DFT results

amorphous In-Ga-Zn oxide (In:Ga:Zn = 2:1:1), metal atom (of those within 4 Å) whose 1s level changes most at interstitial H (charge +1) / r2SCAN ΔSCF (remark: not checked against measurements; a learned potential made the glass; without the cell's charged background, about 0.2 eV higher per unit of positive charge; some sites include a lasting rearrangement of the glass) / average Ga 2p chemical shift at 7 gallium sites from the mean gallium binding energy in the defect-free film 0.27 eV / lowest Ga 2p chemical shift from the mean gallium binding energy in the defect-free film (7 sites where the atom is gallium) -0.05 eV / Ga 2p BE shift vs. the defect-free film's Ga mean (highest of 7 sites occupied by Ga) 0.78 eV / average In 3d chemical shift at 19 indium sites from the mean indium binding energy in the defect-free film 0.19 eV / lowest In 3d chemical shift from the mean indium binding energy in the defect-free film (19 sites where the atom is indium) -0.18 eV / In 3d BE shift vs. the defect-free film's In mean (highest of 19 sites occupied by In) 0.65 eV
amorphous Ga-Zn oxide (Ga:Zn = 2:1), Ga atom (neighbours O at 1.86, 1.88, 1.92, 2.01, 2.12 and 2.17 Å; nearest metal Ga at 2.93 Å; 3.55 Å from the defect) at interstitial H (charge +1; as a hydroxyl; nearest metals Ga at 2.4 Å, Ga at 2.5 Å, Zn at 2.5 Å, Ga at 2.6 Å and Ga at 3.4 Å) / r2SCAN ΔSCF (remark: not checked against measurements; a learned potential made the glass; includes a lasting rearrangement of the glass; without the cell's charged background, about 0.2 eV higher per unit of positive charge) / Ga 2p XPS binding energy shift vs. the mean over Ga atoms in the defect-free film -0.52 eV
amorphous gallium zinc oxide with an atomic Ga:Zn ratio of 5:1, Ga atom (neighbours O at 1.91, 1.92, 1.92, 1.94 and 2.07 Å; nearest metal Ga at 2.78 Å), melt-quench model no. 6, without defects / LAK ΔSCF on r2SCAN geometries (remark: not checked against measurements; a learned potential made the glass) / Ga 2p XPS binding energy shift vs. the mean over Ga atoms in the defect-free film -0.03 eV
amorphous indium gallium oxide with an atomic In:Ga ratio of 1:5, Ga atom (neighbours O at 1.79, 1.83 and 1.87 Å; H at 1.64 Å; nearest metal Ga at 3.04 Å; 1.64 Å from the defect) at an O vacancy holding one H (charge +1; as H on metal; the missing O was bonded to 1 In and 2 Ga; nearest metals Ga at 1.7 Å, Ga at 1.8 Å, In at 2.6 Å, Ga at 3.3 Å and In at 3.7 Å) / HSE06 ΔSCF on r2SCAN geometries (remark: not checked against measurements; a learned potential made the glass; without the cell's charged background, about 0.2 eV higher per unit of positive charge) / Ga 2p XPS binding energy shift vs. the mean over Ga atoms in the defect-free film 0.09 eV
amorphous gallium zinc oxide with an atomic Ga:Zn ratio of 1:2, Ga atom (neighbours O at 1.83, 1.87, 1.89 and 1.93 Å; nearest metal Zn at 2.76 Å), melt-quench model no. 7, without defects / HSE06 ΔSCF on r2SCAN geometries (remark: not checked against measurements; a learned potential made the glass) / Ga 2p XPS binding energy shift vs. the mean over Ga atoms in the defect-free film 0.41 eV
amorphous In-Ga-Zn-O (In:Ga:Zn = 2:3:1), Ga atom (neighbours O at 1.75, 1.78 and 1.83 Å; nearest metal Ga at 3.16 Å; 2.06 Å from the defect) at an O vacancy (charge +2; the missing O was bonded to 2 In and 1 Ga; nearest metals In at 1.7 Å, Ga at 2.1 Å, In at 2.5 Å, Ga at 2.8 Å and Zn at 3.0 Å) / LAK ΔSCF on r2SCAN geometries (remark: not checked against measurements; a learned potential made the glass; includes a lasting rearrangement of the glass; without the cell's charged background, about 0.2 eV higher per unit of positive charge) / Ga 2p XPS binding energy shift vs. the mean over Ga atoms in the defect-free film 0.99 eV
a-InGaZnO<sub>4</sub>, Ga atom (with a share of the trapped electrons; neighbours O at 1.85, 1.93 and 1.94 Å; nearest metal Zn at 2.40 Å; 1.7 Å from the defect) at an O vacancy holding one H (charge -1; as H on metal; the missing O was bonded to 1 In, 1 Ga and 1 Zn; nearest metals Ga at 1.7 Å, Zn at 1.7 Å, In at 2.4 Å, Ga at 2.6 Å and In at 2.9 Å) / LAK ΔSCF on r2SCAN geometries (remark: not checked against measurements; a learned potential made the glass; it may ionize in a larger cell; metals trap two of the electrons, and in HSE06 such forms are almost never as stable as charge +1; without the cell's charged background, about 0.2 eV higher per unit of positive charge) / Ga 2p XPS binding energy shift vs. the mean over Ga atoms in the defect-free film -1.21 eV
coherent epitaxial film of Al<sub>0.25</sub>Ga<sub>0.75</sub>N on the (0001) surface of GaN, Ga atom (bonded to 3 N at 1.95 to 2.00 Å; 1.9 Å from the defect's centre; 0.9 Å into the GaN from the interface at the Ga face (0001) of GaN) at an N vacancy (charge 0; spin moment 1 μB; 1.6 Å into the GaN from the interface at the Ga face (0001) of GaN) in a stack / PBEsol ΔSCF on HSE06 geometries (remark: atoms' shifts narrowly missed their lab check; one small model of the interface; the alloy is an ordered stand-in; the mean of any spin-split line) / Ga 2p CLS vs. the mean BE in the defect-free GaN interior -0.16 eV
amorphous In-Ga-Zn-O (In:Ga:Zn = 2:1:3), Ga atom (neighbours O at 1.83, 1.93 and 1.93 Å; H at 1.59 Å; nearest metal Zn at 2.80 Å; 1.59 Å from the defect) at an O vacancy holding one H (charge -1; as H on metal; the missing O was bonded to 2 In and 1 Ga; nearest metals Ga at 2.0 Å, In at 2.4 Å, In at 2.4 Å, Zn at 3.1 Å and Ga at 3.1 Å) / r2SCAN ΔSCF (remark: not checked against measurements; a learned potential made the glass; it may ionize in a larger cell; metals trap two of the electrons, and in HSE06 such forms are almost never as stable as charge +1; includes a lasting rearrangement of the glass; without the cell's charged background, about 0.2 eV higher per unit of positive charge) / Ga 2p XPS binding energy shift vs. the mean over Ga atoms in the defect-free film -0.22 eV
amorphous gallium zinc oxide with an atomic Ga:Zn ratio of 1:1, Ga atom (with a share of the trapped electrons; neighbours O at 1.86, 1.87 and 1.92 Å; nearest metal Ga at 2.63 Å; 1.62 Å from the defect) at an O vacancy (charge 0; the missing O was bonded to 2 Ga and 1 Zn; nearest metals Ga at 1.5 Å, Ga at 1.6 Å, Zn at 2.3 Å, Zn at 3.3 Å and Ga at 3.6 Å) / LAK ΔSCF on r2SCAN geometries (remark: not checked against measurements; a learned potential made the glass) / Ga 2p XPS binding energy shift vs. the mean over Ga atoms in the defect-free film -0.40 eV
GaAs, C<sub>As</sub>-Li<sub>i</sub>, charge 0, atom: Ga with 1 C at 2.10 Å, 3 As at 2.48 to 2.59 Å and 1 Li at 2.62 Å, 2.1 Å from the defect / PBEsol ΔSCF on r2SCAN geometries (remark: such values missed their lab check, which had only other elements; one k-point can split like atoms by about 0.3 eV) / Ga 2p core-level shift relative to the perfect crystal 0.03 eV
amorphous indium gallium oxide with an atomic In:Ga ratio of 1:2, Ga atom (neighbours O at 1.83, 1.89 and 1.90 Å; H at 1.57 Å; nearest metal Ga at 3.12 Å; 1.57 Å from the defect) at interstitial H (charge -1; as H on metal; nearest metals Ga at 1.6 Å, Ga at 2.2 Å, Ga at 2.6 Å, In at 2.8 Å and Ga at 3.1 Å) / HSE06 ΔSCF on r2SCAN geometries (remark: not checked against measurements; a learned potential made the glass; usually not the lowest form at this charge; without the cell's charged background, about 0.2 eV higher per unit of positive charge) / Ga 2p XPS binding energy shift vs. the mean over Ga atoms in the defect-free film -0.58 eV
amorphous In-Ga-Zn-O (In:Ga:Zn = 3:2:1), Ga atom (with a share of the trapped electrons; neighbours O at 1.90 and 1.90 Å; nearest metal Zn at 2.55 Å; 2.42 Å from the defect) at an O vacancy holding one H (charge -1; as H on metal; the missing O was bonded to 2 In and 1 Ga; nearest metals In at 1.9 Å, In at 2.1 Å, Ga at 2.4 Å, Ga at 3.3 Å and Ga at 3.4 Å) / r2SCAN ΔSCF (remark: not checked against measurements; a learned potential made the glass; it may ionize in a larger cell; metals trap two of the electrons, and in HSE06 such forms are almost never as stable as charge +1; without the cell's charged background, about 0.2 eV higher per unit of positive charge) / Ga 2p XPS binding energy shift vs. the mean over Ga atoms in the defect-free film -0.40 eV